SrCuNiF6 in C2, monoclinic, neutral F vacancy (site 3 of 3), 27-atom supercell; HSE06; calculated E_gap (HOMO-LUMO): 0.098 eV; net spin magnetic moment per cell: 8 Bohr magnetons; maximum spin magnetic moment on a single atom: 1.793 Bohr magnetons
ZrS2I2 in P-1, triclinic, neutral I vacancy (site 2 of 2), 30-atom supercell; rVV10; net spin magnetic moment per cell: 1 Bohr magnetons; maximum spin magnetic moment on a single atom: 0.286 Bohr magnetons
In3NPSb in Cm, neutral Sb vacancy (site 2 of 2), 36-atom cell; r2SCAN+SOC; DOS near EF (about ±0.4 eV): 0.137 states/eV per atom
KCuCl2, (11-20) thin film, ≈10-Å-thick layer with the outermost K substituted by Cs, indices in the ordered crystal's lattice basis; HISS; conduction band minimum below the vacuum level: 1.3 eV
LaRhNiSnAs in P4/nmm, (100) surface, 12.8 Å film; r²SCAN; avg. NN distance rNN: 2.554 Å; z_max − z_min of the slab's atomic positions: 11.58 Å; shortest interatomic distance: 2.313 Å
Ga2Se2Te in I41md, Hg substituting for Ga, 1 in 16; r2SCAN+rVV10 (remark: doubtful: the moment doesn't fit the electron count, so bands are partly filled on this k-mesh); calculated largest eigenvalue gap in the neighborhood of the Fermi level: 1.898 eV; calculated E_gap (HOMO-LUMO): 0.000 eV
RuNiCu in P3m1, trigonal, Ag on the Ru site, substituted fraction x = 1/9; r²SCAN; DOS near EF (about ±0.4 eV): 1.111 states/eV per atom
Mg3Nb2O7F in P1, triclinic, near configuration; PBEsol; shortest F–F distance: 2.742 Å
CoNi2Cu (11-20) surface in R-3m, rhombohedral, film thickness 3.7 Å; r2SCAN+rVV10; DOS near EF (about ±0.2 eV): 0.858 states/eV per atom; spin polarization ratio near the Fermi energy: -65.15 %; maximum spin magnetic moment on a single atom: 2.157 Bohr magnetons
LiTiCo4Si2 in P4/mmm, tetragonal; PBEsol; DOS near EF (about ±0.4 eV): 0.627 states/eV per atom; spin polarization ratio near the Fermi energy: 17.75 %; maximum spin magnetic moment on a single atom: 0.236 Bohr magnetons; energy of mixing ΔE_mix (reference states: TiCo2Si and LiCo2Si, both in space group Fm-3m): -19.33 meV atom⁻¹
A15 Mo3Ir, Bi on the Mo site, substituted fraction x = 1/24; r²SCAN; DOS near EF (about ±0.4 eV): 0.986 states/eV per atom
Ba2ThS6 in P42/nmc, tetragonal; r2SCAN+SOC (remark: doubtful: it includes the strain energy of another functional's geometry); formation energy from the elements: -2.0 eV/atom
NaBaHgBi (110) surface in F-43m, cubic, film thickness 11.3 Å; HISS+SOC; calculated band gap: 0.7 eV
Al2S2Se in C2/m, monoclinic; rev-vdW-DF2; average volume per atom: 21 Å³/atom
NbCoP (010) surface in Pnma, orthorhombic, film thickness 7.1 Å; HSE06; valence band maximum below the vacuum level: 4.4 eV
Hg3STe2 (100) surface in Cmc21, orthorhombic, film thickness 20.0 Å; HSE06; valence band maximum below the vacuum level: 5.4 eV
SrPt3Ga2 in P6/mmm, neutral Sr vacancy, 36-atom cell, from the pure elements; PET-OMat-S (machine-learned potential); formation energy: 2.7 eV
Zr4AgZn (110) surface in P4/mmm, tetragonal, film thickness 9.2 Å; LDA (remark: doubtful: it includes the strain energy of another functional's geometry); E_surf: 1.9 J m⁻²
Pb3Hg3SeS5 in Cm, monoclinic; PBEsol; hole effective mass mh* harmonically averaged over directions: 0.899 m₀
Ti3PdNi2 in P4/mmm, tetragonal; vdW-DF2; DOS near EF (about ±0.2 eV): 1.421 states/eV per atom
TiW2 (101) surface in I4/mmm, tetragonal, film thickness 11.9 Å; r2SCAN+SOC; DOS near EF (about ±0.2 eV): 0.833 states/eV per atom
Mg15Y in P-6m2, hexagonal, Zn on the Mg site (site 5 of 5), substituted fraction x = 1/30; HSE06; DOS near EF (about ±0.4 eV): 0.394 states/eV per atom
LaGaSbBi in P21, monoclinic; optB88-vdW; calculated E_gap (HOMO-LUMO): 0.000 eV
RuPtAl4 in R-3m, rhombohedral, neutral Ru-on-Al antisite (10-fold site), supercell size: 24 atoms, reference: pure elements; LDA (remark: doubtful: it includes the strain energy of another functional's geometry); formation energy: 1.8 eV
Nb3W5 in Im-3m, cubic, neutral H interstitial, 32-atom supercell; HISS; DOS near EF (about ±0.4 eV): 0.399 states/eV per atom
MoNi5 in F-43m, cubic; HSE06; ν_VRH: 0.365
KLiCu2Cl4 (001) surface in I222, orthorhombic, film thickness 8.0 Å; LDA; valence band maximum below the vacuum level: 5.6 eV
NbW2AlN4 in Pm, monoclinic, neutral N vacancy (site 1 of 4), 32-atom supercell; r2SCAN-L (remark: doubtful: the average over energy may be far from the value at the Fermi level itself, and can even change the other way); DOS near EF (about ±0.4 eV): 0.391 states/eV per atom
Ga3SeS2, Pb on the Ga site (site 4 of 6) in a sheet, substituted fraction x = 1/18; PBEsol (remark: doubtful); WF: 4.6 eV
Sc6Sn2Ge in P31m, neutral Sc vacancy (11-fold site), 27-atom cell, from the pure elements; PET-MAD-S 1.6 (machine-learned potential); formation energy: 2.3 eV
Co3Al4 (11-20) surface in R3m, rhombohedral, film thickness 4.1 Å; PBEsol; total magnetic moment per atom: 0.6 Bohr magnetons per atom
Zr6FeAs2 in P-62m; r²SCAN; lattice constant a: 7.514 Å; lattice constant c: 3.561 Å; ρ: 7.182 g/cc; avg. NN distance rNN: 2.741 Å; average distance between Zr and its 2 nearest neighbours: 2.724 Å